When C5H6N2O2S [P-1, #2] is calculated with r²SCAN+rVV10 shifted to the HSE06 gap, the direct absorption onset at α = 1 μm⁻¹ is 4.91 eV, the theoretical absorption onset relative to the band gap is 0.02 eV, the direct absorption onset at α = 10 μm⁻¹ is 5.06 eV, the 589 nm absorption coefficient due to k-conserving transitions is 0.00 per μm and the ideal solar cell efficiency for a 0.5 μm thick absorber with direct absorption only is 0.0 %.

When ScNpCl6 [C2/m] is calculated with r²SCAN+rVV10 shifted to the HSE06 gap, the direct absorption onset at α = 1 μm⁻¹ is 3.08 eV, the theoretical absorption onset relative to the band gap is 0.15 eV, the direct absorption onset at α = 10 μm⁻¹ is 3.25 eV, the 589 nm absorption coefficient due to k-conserving transitions is 0.00 per μm and the ideal solar cell efficiency for a 0.5 μm thick absorber with direct absorption only is 3.7 %.

We ran r²SCAN+rVV10 shifted to the HSE06 gap on C7H5BrO3 [P-1] and found that its direct absorption onset at α = 1 μm⁻¹ is 3.67 eV, its theoretical absorption onset relative to the band gap is 0.06 eV, its direct absorption onset at α = 10 μm⁻¹ is 3.82 eV, its 589 nm absorption coefficient due to k-conserving transitions is 0.00 per μm and its ideal solar cell efficiency for a 0.5 μm thick absorber with direct absorption only is 0.6 %.

When Rb2Li2CoO4 [P-1] is calculated with r²SCAN+U shifted to the HSE06 gap, the direct absorption onset at α = 1 μm⁻¹ is 3.34 eV, the theoretical absorption onset relative to the band gap is 0.08 eV, the direct absorption onset at α = 10 μm⁻¹ is 3.63 eV, the 589 nm absorption coefficient due to k-conserving transitions is 0.00 per μm and the ideal solar cell efficiency for a 0.5 μm thick absorber with direct absorption only is 2.2 %.

We ran r²SCAN+rVV10 shifted to the HSE06 gap on C13H14OS [P-1, #2] and found that its direct absorption onset at α = 1 μm⁻¹ is 2.97 eV, its theoretical absorption onset relative to the band gap is 0.09 eV, its direct absorption onset at α = 10 μm⁻¹ is 3.01 eV, its 589 nm absorption coefficient due to k-conserving transitions is 0.00 per μm and its ideal solar cell efficiency for a 0.5 μm thick absorber with direct absorption only is 4.5 %.

We ran r²SCAN shifted to the HSE06 gap on 6H-SZn and found that its direct absorption onset at α = 1 μm⁻¹ is 3.43 eV, its theoretical absorption onset relative to the band gap is 0.03 eV, its direct absorption onset at α = 10 μm⁻¹ is 4.63 eV, its 589 nm absorption coefficient due to k-conserving transitions is 0.00 per μm and its ideal solar cell efficiency for a 0.5 μm thick absorber with direct absorption only is 1.5 %.

We ran r²SCAN+rVV10 shifted to the HSE06 gap on Br4CaPb [P2/m, #10] and found that its direct absorption onset at α = 1 μm⁻¹ is 4.41 eV, its theoretical absorption onset relative to the band gap is 0.28 eV, its direct absorption onset at α = 10 μm⁻¹ is 4.77 eV, its 589 nm absorption coefficient due to k-conserving transitions is 0.00 per μm and its ideal solar cell efficiency for a 0.5 μm thick absorber with direct absorption only is 0.0 %.

We ran r²SCAN shifted to the HSE06 gap+SOC on BiFO6Ta2 [Imma, #74] and found that its direct absorption onset at α = 1 μm⁻¹ is 3.69 eV, its theoretical absorption onset relative to the band gap is 0.39 eV, its direct absorption onset at α = 10 μm⁻¹ is 4.50 eV, its 589 nm absorption coefficient due to k-conserving transitions is 0.00 per μm and its ideal solar cell efficiency for a 0.5 μm thick absorber with direct absorption only is 0.7 %.

We ran r²SCAN+rVV10 shifted to the HSE06 gap on AcCe2Cs3Se6 [C2/m, #12] and found that its direct absorption onset at α = 1 μm⁻¹ is 3.24 eV, its theoretical absorption onset relative to the band gap is 0.23 eV, its direct absorption onset at α = 10 μm⁻¹ is 4.98 eV, its 589 nm absorption coefficient due to k-conserving transitions is 0.00 per μm and its ideal solar cell efficiency for a 0.5 μm thick absorber with direct absorption only is 1.3 %.

We ran r²SCAN shifted to the HSE06 gap+SOC on BiIn2O6Sc [R3, #146] and found that its direct absorption onset at α = 1 μm⁻¹ is 3.57 eV, its theoretical absorption onset relative to the band gap is 0.00 eV, its direct absorption onset at α = 10 μm⁻¹ is 3.77 eV, its 589 nm absorption coefficient due to k-conserving transitions is 0.00 per μm and its ideal solar cell efficiency for a 0.5 μm thick absorber with direct absorption only is 1.0 %.

We ran r²SCAN shifted to the HSE06 gap on BaIn6O12Sr2 [P-6, #174] and found that its direct absorption onset at α = 1 μm⁻¹ is 3.80 eV, its theoretical absorption onset relative to the band gap is 0.34 eV, its direct absorption onset at α = 10 μm⁻¹ is 4.49 eV, its 589 nm absorption coefficient due to k-conserving transitions is 0.00 per μm and its ideal solar cell efficiency for a 0.5 μm thick absorber with direct absorption only is 0.5 %.

When GaPO4·H2O [C2/c, #15] is calculated with r²SCAN shifted to the HSE06 gap, the direct absorption onset at α = 1 μm⁻¹ is 7.56 eV, the theoretical absorption onset relative to the band gap is 1.17 eV, the direct absorption onset at α = 10 μm⁻¹ is 8.14 eV, the 589 nm absorption coefficient due to k-conserving transitions is 0.00 per μm and the ideal solar cell efficiency for a 0.5 μm thick absorber with direct absorption only is 0.0 %.